DFT results

Formula  Space group  Case  Functional  Remark  Result
CsCu2PaS4  C2/m  -  DFT-HSE06  -  energy of formation -1.32 eV/atom
LiAl3  I4/mmm, No. 139  -  DFT-r2SCAN  -  net moment 0.00 μB/atom
orthorhombic SrUO4  -  (102) face  DFT-r2SCAN  -  ionization energy 6.07 eV
TiTaV2O9I  P4/n, No. 85  gap: G0W0, wavelength: 589, thickness: 500  r²SCAN+rVV10  -  calculated Kane energy of the transition across the least direct gap 0.04 eV
Ba2BiTaO6  C2/m, No. 12  (101) face  DFT-r2SCAN  -  surface energy 0.71 J/m2
Na2BiCu4O8  P2/c  -  DFT-r2SCAN  -  shear modulus 23 GPa; Young's modulus 62 GPa
LiGdSn  P63mc, No. 186  (11-22) face  DFT-r2SCAN  -  surface energy 1.04 J/m2
Mg8Hg23TcSe32  P-42m, No. 111  -  r²SCAN+rVV10  -  density 6.84 g/cm³; energy above competing phases 75 meV/atom; cohesive energy 2.44 eV/atom; states at Fermi level 0.01 per eV per atom
Ba2Nb2O7  Pnma  -  r²SCAN+rVV10  -  net moment 0.00 μB/atom
SrO  P63/mmc, No. 194  -  DFT-r2SCAN  -  hole self-trapping energy 0.22 eV; depth of the self-trapped hole's level 1.00 eV
Y4RhSe3  I-43m, No. 217  -  DFT-r2SCAN  -  bulk modulus 68 GPa
BaAcSiO3N  Pnma, No. 62  -  DFT-r2SCAN  -  volume 15.5 Å³/atom
Ga8Ti8O27S  P1  gap: HSE06, wavelength: 589, thickness: 500  r²SCAN with independent particles and HSE06's gap, at long wavelengths  -  long-wave refractive index by independent particles 1.98; long-wave birefringence by independent particles 0.129
Zr5TiMo12O47Se  P1, No. 1  -  DFT-HSE06  -  calculated band gap 2.55 eV
Ta4Sb  P4/nmm, No. 129  -  DFT-r2SCAN  -  net moment 0.00 μB/atom
Ni2GaAl  Fm-3m, No. 225  (110) face  the study of adsorption in HSE06 (starting from r²SCAN's structures)  -  adsorption energy of COOH by HSE06 -1.16 eV; adsorption energy of HCOO by HSE06 -1.54 eV; adsorption energy of COOH less that of HCOO by HSE06 0.38 eV
Co10GeB3  Fm-3m, No. 225  -  DFT-r2SCAN  -  density 8.36 g/cm³; energy above competing phases 61 meV/atom; cohesive energy 5.06 eV/atom; states at Fermi level 1.08 per eV per atom
Li6Nb7O14  P63/m, No. 176  (0001) face  DFT-r2SCAN  on (0001), O next to Li, H to Li and O  barrier to splitting adsorbed H2O in r2SCAN 0.10 eV
CdBeTe2  Pna21, No. 33  -  r²SCAN+rVV10  -  volume 27.8 Å³/atom
LiAl5Sb5I  Pmn21  -  r²SCAN+rVV10  -  net moment 0.00 μB/atom
YAgScGaO5  P31m, No. 157  (0001) face  DFT-r2SCAN  -  surface energy 1.30 J/m2
NaTa11B4Bi2  Pmmn, No. 59  -  DFT-r2SCAN  -  energy of formation -0.40 eV/atom
MgHg2CdTe4  I-42m, No. 121  -  r²SCAN+rVV10  -  volume 34.3 Å³/atom
MgGe(BO3)2  R-3, No. 148  -  DFT-r2SCAN  -  density 4.10 g/cm³; energy above competing phases -3 meV/atom; cohesive energy 5.98 eV/atom
LaPtAuSn2  P21/m  (100) surface  DFT-r2SCAN  -  surface energy 0.96 J/m2
Li2GdScNb20O32  P1, No. 1  -  DFT-r2SCAN  -  volume 12.9 Å³/atom
V12O13  P-1, No. 2  -  DFT-HSE06  -  largest atomic moment 2.16 μB; magnetisation 0.00 T; lead of parallel spins over the best other order -286 meV per magnetic atom
half-Heusler ZrPtSn  -  -  DFT-r2SCAN  -  density 10.37 g/cm³; energy above competing phases -267 meV/atom; cohesive energy 6.03 eV/atom
RbMnZnAs2  Pnma, No. 62  (102) face  DFT-r2SCAN  -  surface energy 0.42 J/m2
Cs4ZnSe3  P21/m, No. 11  -  r²SCAN+rVV10  -  volume 41.0 Å³/atom
VS  P1, No. 1  -  DFT-r2SCAN  -  shear modulus 49 GPa; Young's modulus 123 GPa
Ta36InSi17C18  P-6m2  (0001) surface  DFT-r2SCAN  -  surface energy 2.65 J/m2